Computed values

When Au_Mg in MoMgN₂ (space group P6₃/mmc) (1 out of 8) is calculated with r2SCAN+rVV10, the calculated largest gap near E_F is 0.709 eV and the calculated occupied-unoccupied gap is 0.000 eV. We ran PBEsol on Cu₄NiCo (space group P3m1) and found that its cell parameter a is 2.489 Å, its lattice parameter c is 12.28 Å, its density ρ is 9.369 g/cc, its ⟨d_NN⟩ is 2.466 Å and its minimum interatomic distance is 2.419 Å. We ran TM on the (101̄0) surface of IrLa (space group P6₃/mmc) (thickness t = 3.8 Å) (remark: doubtful: it includes the strain energy of another functional's geometry) and found that its surface formation energy is 1.27 J/m^2. When a neutral Ni vacancy (site 3 of 3) in Ni5Zn4In (space group P4/mmm) (40-atom cell) is calculated with r2SCAN, the electronic density of states near the Fermi level (within about 0.4 eV) is 0.464 states/eV per atom. When Cu_Ni in Ni₂SrF₆ (space group P3̄1m) (1 out of 6) is calculated with HSE06 (remark: doubtful), the calculated largest gap near E_F is 4.459 eV. When CdAuAgO₄ (space group P1̄) is calculated with HSE06, the density ρ is 9.051 g/cc, the ⟨d_NN⟩ is 2.042 Å, the cell parameter a is 5.928 Å, the b lattice parameter is 5.930 Å, the lattice parameter c is 6.526 Å and the avg. distance from Ag to its 4 NNs is 1.991 Å. When the (11-20) surface of K2CuIrH6 (space group P-3m1) (5.6 Å film) is calculated with vdW-DF3-opt1 (remark: doubtful: it includes the strain energy of another functional's geometry), the surface formation energy is 0.39 J/m^2. We ran r2SCAN+D3(BJ) on a neutral Se vacancy (site 2 of 2) in Se2S (space group P21) (48-atom cell, S-rich) and found that its ΔE_f is 1.50 eV. We ran r2SCAN on Mg_Sc× in Al₉Sc₂Mg (space group P4/mmm) (48-atom cell, chemical potentials of the pure elements) and found that its ΔE_f is 2.09 eV. When the (001) surface of ZnO (space group Pbca) (thickness t = 8.4 Å) is calculated with HSE06, the surface formation energy is 1.13 J/m^2. When V_Mg× (next to 3 Ga, 1 Mg and 12 Zn) in GaZn₈Mg₃ (space group Cm) (36 atoms/cell) is calculated with PBEsol, the electronic density of states near the Fermi level (within about 0.4 eV) is 0.292 states/eV per atom. We ran MACE-MPA-0 (machine-learned potential) on IrScY (space group P6̄2m) (remark: without LO-TO splitting) and found that its highest optical phonon frequency at Γ is 248 cm-1.